YCuIn (Pmma) was studied in r²SCAN, where its Drude plasma frequency equals 3.45 eV, its root mean square (RMS) electron velocity on the Fermi surface equals 4.50 ×10⁵ m/s, its ρλ equals 20.1 ×10⁻¹⁶ Ω m², its lowest free-carrier plasma energy equals 2.02 eV, its maximum plasma energy ħω_p equals 5.13 eV and its electrical resistivity times electron mean free path (ρ·λ) for transport along the best axis equals 9.59 ×10⁻¹⁶ Ω m².
Sr2Ir2AlSi (P4mm) was studied in r²SCAN, where its Drude plasma frequency equals 3.26 eV, its root mean square (RMS) electron velocity on the Fermi surface equals 4.56 ×10⁵ m/s, its ρλ equals 21.7 ×10⁻¹⁶ Ω m², its lowest free-carrier plasma energy equals 3.23 eV, its maximum plasma energy ħω_p equals 3.32 eV and its electrical resistivity times electron mean free path (ρ·λ) for transport along the best axis equals 21.6 ×10⁻¹⁶ Ω m².
LiBa2AlSi2 (Ibam) was studied in r²SCAN, where its Drude plasma frequency equals 0.99 eV, its root mean square (RMS) electron velocity on the Fermi surface equals 3.60 ×10⁵ m/s, its ρλ equals 193 ×10⁻¹⁶ Ω m², its lowest free-carrier plasma energy equals 0.57 eV, its maximum plasma energy ħω_p equals 1.18 eV and its electrical resistivity times electron mean free path (ρ·λ) for transport along the best axis equals 148 ×10⁻¹⁶ Ω m².
Within r²SCAN, Sr2Pt3InSi4 (P-4m2) is found to have a Drude plasma frequency of 4.93 eV, a root mean square (RMS) electron velocity on the Fermi surface of 7.21 ×10⁵ m/s, a ρλ of 15.0 ×10⁻¹⁶ Ω m², a lowest free-carrier plasma energy of 3.72 eV, a maximum plasma energy ħω_p of 5.43 eV and an electrical resistivity times electron mean free path (ρ·λ) for transport along the best axis of 12.7 ×10⁻¹⁶ Ω m².
Within r²SCAN, Sc2ZrTiN4 (P2/m) is found to have a Drude plasma frequency of 5.52 eV, a root mean square (RMS) electron velocity on the Fermi surface of 6.70 ×10⁵ m/s, a ρλ of 11.3 ×10⁻¹⁶ Ω m², a lowest free-carrier plasma energy of 5.26 eV, a maximum plasma energy ħω_p of 5.78 eV and an electrical resistivity times electron mean free path (ρ·λ) for transport along the best axis of 10.5 ×10⁻¹⁶ Ω m².
Within r²SCAN, Sc3HfAs4 (Cmmm) is found to have a Drude plasma frequency of 4.12 eV, a root mean square (RMS) electron velocity on the Fermi surface of 7.63 ×10⁵ m/s, a ρλ of 22.3 ×10⁻¹⁶ Ω m², a lowest free-carrier plasma energy of 4.09 eV, a maximum plasma energy ħω_p of 4.18 eV and an electrical resistivity times electron mean free path (ρ·λ) for transport along the best axis of 21.8 ×10⁻¹⁶ Ω m².
Within r²SCAN, HfZrZn2Al (Amm2) is found to have a Drude plasma frequency of 3.26 eV, a root mean square (RMS) electron velocity on the Fermi surface of 4.17 ×10⁵ m/s, a ρλ of 20.6 ×10⁻¹⁶ Ω m², a lowest free-carrier plasma energy of 2.74 eV, a maximum plasma energy ħω_p of 4.04 eV and an electrical resistivity times electron mean free path (ρ·λ) for transport along the best axis of 13.7 ×10⁻¹⁶ Ω m².
Within r²SCAN, YSc12Al3 (P4/mmm) is found to have a Drude plasma frequency of 1.88 eV, a root mean square (RMS) electron velocity on the Fermi surface of 1.91 ×10⁵ m/s, a ρλ of 28.6 ×10⁻¹⁶ Ω m², a lowest free-carrier plasma energy of 1.58 eV, a maximum plasma energy ħω_p of 2.02 eV and an electrical resistivity times electron mean free path (ρ·λ) for transport along the best axis of 25.4 ×10⁻¹⁶ Ω m².
Sc2PtAu (P4/mmm) was studied in r²SCAN, where its Drude plasma frequency equals 6.46 eV, its root mean square (RMS) electron velocity on the Fermi surface equals 7.03 ×10⁵ m/s, its ρλ equals 8.52 ×10⁻¹⁶ Ω m², its lowest free-carrier plasma energy equals 6.37 eV, its maximum plasma energy ħω_p equals 6.50 eV and its electrical resistivity times electron mean free path (ρ·λ) for transport along the best axis equals 8.37 ×10⁻¹⁶ Ω m².
Rb3Sr(BO3)2 (P-3m1) was studied in r²SCAN, where its Drude plasma frequency equals 0.83 eV, its root mean square (RMS) electron velocity on the Fermi surface equals 0.97 ×10⁵ m/s, its ρλ equals 73.1 ×10⁻¹⁶ Ω m², its lowest free-carrier plasma energy equals 0.16 eV, its maximum plasma energy ħω_p equals 1.01 eV and its electrical resistivity times electron mean free path (ρ·λ) for transport along the best axis equals 49.7 ×10⁻¹⁶ Ω m².
V4Mo5 (C2/m) was studied in r²SCAN, where its Drude plasma frequency equals 5.84 eV, its root mean square (RMS) electron velocity on the Fermi surface equals 5.85 ×10⁵ m/s, its ρλ equals 9.05 ×10⁻¹⁶ Ω m², its lowest free-carrier plasma energy equals 5.59 eV, its maximum plasma energy ħω_p equals 6.22 eV and its electrical resistivity times electron mean free path (ρ·λ) for transport along the best axis equals 8.16 ×10⁻¹⁶ Ω m².
Within r²SCAN, Sc12Co6Zn (Im-3) is found to have a Drude plasma frequency of 1.72 eV, a root mean square (RMS) electron velocity on the Fermi surface of 1.55 ×10⁵ m/s, a ρλ of 28.8 ×10⁻¹⁶ Ω m² and a transport spin polarization of 4 %.
Within r²SCAN, Ti4Mn3Ga (P4/mmm) is found to have a Drude plasma frequency of 3.20 eV, a root mean square (RMS) electron velocity on the Fermi surface of 3.42 ×10⁵ m/s, a ρλ of 17.8 ×10⁻¹⁶ Ω m², a lowest free-carrier plasma energy of 2.19 eV, a maximum plasma energy ħω_p of 3.60 eV and an electrical resistivity times electron mean free path (ρ·λ) for transport along the best axis of 13.7 ×10⁻¹⁶ Ω m².
Sr2Pd4GeSi3 (P-4m2) was studied in r²SCAN, where its Drude plasma frequency equals 5.09 eV, its root mean square (RMS) electron velocity on the Fermi surface equals 6.53 ×10⁵ m/s, its ρλ equals 12.7 ×10⁻¹⁶ Ω m², its lowest free-carrier plasma energy equals 3.16 eV, its maximum plasma energy ħω_p equals 5.82 eV and its electrical resistivity times electron mean free path (ρ·λ) for transport along the best axis equals 9.54 ×10⁻¹⁶ Ω m².
Within r²SCAN, Sc5PdPt2 (Pbam) is found to have a Drude plasma frequency of 2.45 eV, a root mean square (RMS) electron velocity on the Fermi surface of 2.58 ×10⁵ m/s, a ρλ of 23.1 ×10⁻¹⁶ Ω m², a lowest free-carrier plasma energy of 2.13 eV, a maximum plasma energy ħω_p of 2.61 eV and an electrical resistivity times electron mean free path (ρ·λ) for transport along the best axis of 19.5 ×10⁻¹⁶ Ω m².
La2Pd9Sb3 (Cmcm) was studied in r²SCAN, where its Drude plasma frequency equals 2.88 eV, its root mean square (RMS) electron velocity on the Fermi surface equals 3.69 ×10⁵ m/s, its ρλ equals 23.0 ×10⁻¹⁶ Ω m², its lowest free-carrier plasma energy equals 2.67 eV, its maximum plasma energy ħω_p equals 3.10 eV and its electrical resistivity times electron mean free path (ρ·λ) for transport along the best axis equals 20.9 ×10⁻¹⁶ Ω m².
SrZnGa (Imm2) was studied in r²SCAN, where its Drude plasma frequency equals 3.35 eV, its root mean square (RMS) electron velocity on the Fermi surface equals 5.01 ×10⁵ m/s, its ρλ equals 24.1 ×10⁻¹⁶ Ω m², its lowest free-carrier plasma energy equals 3.01 eV, its maximum plasma energy ħω_p equals 3.71 eV and its electrical resistivity times electron mean free path (ρ·λ) for transport along the best axis equals 21.1 ×10⁻¹⁶ Ω m².
Within r²SCAN, ZrPd5Ge (P4/mmm) is found to have a Drude plasma frequency of 2.87 eV, a root mean square (RMS) electron velocity on the Fermi surface of 4.50 ×10⁵ m/s, a ρλ of 34.3 ×10⁻¹⁶ Ω m², a lowest free-carrier plasma energy of 2.75 eV, a maximum plasma energy ħω_p of 2.93 eV and an electrical resistivity times electron mean free path (ρ·λ) for transport along the best axis of 31.8 ×10⁻¹⁶ Ω m².
Ti8AlSn2 (C2/m) was studied in r²SCAN, where its Drude plasma frequency equals 1.43 eV, its root mean square (RMS) electron velocity on the Fermi surface equals 1.39 ×10⁵ m/s, its ρλ equals 36.3 ×10⁻¹⁶ Ω m², its lowest free-carrier plasma energy equals 1.06 eV, its maximum plasma energy ħω_p equals 1.78 eV and its electrical resistivity times electron mean free path (ρ·λ) for transport along the best axis equals 24.5 ×10⁻¹⁶ Ω m².
Sr2Pd2Sn3 (C2/m) was studied in r²SCAN, where its Drude plasma frequency equals 3.79 eV, its root mean square (RMS) electron velocity on the Fermi surface equals 5.35 ×10⁵ m/s, its ρλ equals 20.3 ×10⁻¹⁶ Ω m², its lowest free-carrier plasma energy equals 3.60 eV, its maximum plasma energy ħω_p equals 4.04 eV and its electrical resistivity times electron mean free path (ρ·λ) for transport along the best axis equals 17.6 ×10⁻¹⁶ Ω m².
Within r²SCAN, MgAg4Al2 (I4/mmm) is found to have a Drude plasma frequency of 6.50 eV, a root mean square (RMS) electron velocity on the Fermi surface of 11.2 ×10⁵ m/s, a ρλ of 13.6 ×10⁻¹⁶ Ω m², a lowest free-carrier plasma energy of 6.16 eV, a maximum plasma energy ħω_p of 7.15 eV and an electrical resistivity times electron mean free path (ρ·λ) for transport along the best axis of 11.1 ×10⁻¹⁶ Ω m².
Sr2Mg2Zn3 (C2/m) was studied in r²SCAN, where its Drude plasma frequency equals 4.07 eV, its root mean square (RMS) electron velocity on the Fermi surface equals 6.02 ×10⁵ m/s, its ρλ equals 19.0 ×10⁻¹⁶ Ω m², its lowest free-carrier plasma energy equals 3.38 eV, its maximum plasma energy ħω_p equals 4.73 eV and its electrical resistivity times electron mean free path (ρ·λ) for transport along the best axis equals 14.6 ×10⁻¹⁶ Ω m².
Within r²SCAN, Ni3PtCu (C2/m) is found to have a Drude plasma frequency of 4.21 eV, a root mean square (RMS) electron velocity on the Fermi surface of 3.06 ×10⁵ m/s, a ρλ of 10.9 ×10⁻¹⁶ Ω m², a lowest free-carrier plasma energy of 3.84 eV, a maximum plasma energy ħω_p of 4.44 eV and an electrical resistivity times electron mean free path (ρ·λ) for transport along the best axis of 10.2 ×10⁻¹⁶ Ω m².
Within r²SCAN, La2ScAu4Al3 (P-4m2) is found to have a Drude plasma frequency of 3.27 eV, a root mean square (RMS) electron velocity on the Fermi surface of 3.87 ×10⁵ m/s, a ρλ of 19.6 ×10⁻¹⁶ Ω m², a lowest free-carrier plasma energy of 2.20 eV, a maximum plasma energy ħω_p of 3.68 eV and an electrical resistivity times electron mean free path (ρ·λ) for transport along the best axis of 15.6 ×10⁻¹⁶ Ω m².